Simulation summary

When rhombohedral ordered Ga0.5Al0.5P(11-20) (R3m, rhombohedral) (thickness t = 5.8 Å) is calculated with PBE, the surface energy is 0.87 J/m2.
When Va_Al^{×} (site 4 of 5) in orthorhombic ordered Ga0.125Al0.875N (Pmm2, orthorhombic) (32-atom cell, chemical potentials of the pure elements) is calculated with PBEsol, the formation energy is 9.43 eV.
We ran vdW-DF-cx on a neutral Sn vacancy (site 2 of 2) in Si3GeSn2 (P3m1) (24-atom cell) and found that its density of states within about 0.4 eV of the Fermi level is 0.276 states/eV per atom.
We ran PBEsol on orthorhombic BiPbRh(010) (Ima2, orthorhombic) (thickness t = 10.1 Å) and found that its mean distance to the nearest neighbour is 2.746 Å, its distance between the film's outermost nuclei is 9.110 Å and its shortest distance between two atoms is 2.681 Å.
We ran PET-OMAD-S (machine-learned potential) on monoclinic WTaS4 (Cm, monoclinic) (remark: doubtful: it includes the strain energy of another functional's geometry) and found that its formation energy is -1.02 eV/atom.
When Sn_B in a sheet of BN (+1.6% in-plane biaxial strain, 1 in 16 substituted) is calculated with LDA (remark: doubtful), the ionization energy is 5.59 eV.
When PtCoCu2Al4 (Pmm2) is calculated with revPBE, the volume is 13.4 Å³/atom.
We ran r2SCAN on orthorhombic Mn3MgF8 (Immm, orthorhombic) and found that its largest spin moment on one atom is 4.621 μB.
When a freestanding sheet of γ-ZnCl2 (5L) is calculated with PBE+D3(BJ), the mean distance to the nearest neighbour is 2.287 Å, the height between the outermost atoms is 24.31 Å and the mean spacing of the layers is 5.388 Å.
When Va_O^{×} (site 2 of 3) in orthorhombic Al2YLaO6 (Imm2, orthorhombic) (60-atom cell, chemical potentials of the pure elements) is calculated with r2SCAN, the formation energy is 6.81 eV.
When trigonal LuLaO3(11-20) (P3m1, trigonal) (thickness t = 3.8 Å) is calculated with MACE-MPA-0+D3(BJ) (machine-learned potential), the surface energy is 1.31 J/m2.
We ran PBEsol on monoclinic InTe(110) (C2/m, monoclinic) (thickness t = 16.6 Å) and found that its mean distance to the nearest neighbour is 2.896 Å, its distance between the film's outermost nuclei is 15.92 Å and its shortest distance between two atoms is 2.884 Å.
We ran PBE on monoclinic ordered Hf0.5Zr0.5O2(001) (P21/c, monoclinic) (thickness t = 10.7 Å) (remark: doubtful: it includes the strain energy of another functional's geometry) and found that its surface energy is 1.30 J/m2.
We ran MACE-MPA-0 (machine-learned potential) on orthorhombic Ni2CoMnB2 (Fmm2, orthorhombic) and found that its shear modulus (Hill average) is 106.5 GPa, its Young's modulus (Hill average) is 270.6 GPa, its Poisson's ratio (Hill average) is 0.270, its longitudinal speed of sound in a polycrystal is 6.533 km/s, its transverse speed of sound in a polycrystal is 3.666 km/s and its elastic Debye temperature is 587.6 K.
When a (100) surface slab of ordered Zr0.5Ti0.5Si (film thickness ~10 Å, plane indexed on the ordered lattice, Hf replacing the outermost Zr atoms) is calculated with PBE, the work function is 3.76 eV.
We ran PBEsol on orthorhombic SnMn2Ti(100) (Ama2, orthorhombic) (thickness t = 6.6 Å) and found that its work function is 4.30 eV.